amorphous Ir35Si65 (melt-quenched) was studied in DFT-PBEsol (remark: a learned potential made the glass), where its density of states at the Fermi level equals 0.25 states/(eV atom).
Within DFT-PBEsol, randomly located hydrogen interstitial defects (H_i) in Co (space group P6₃/mmc, No. 194) (6.2 for every 100 sites of the host lattice, starting from ferromagnetic order) is found to have a density of states at the Fermi level of 0.80 states/(eV atom).